Within vdW-DF3-opt2, SSeTa (P3m1) is found to have a mean atomic volume of 20.2 Å³ per atom.

BrI3In3Tl (Pm) was studied in r2SCAN+rVV10, where its mean atomic volume equals 35.5 Å³ per atom.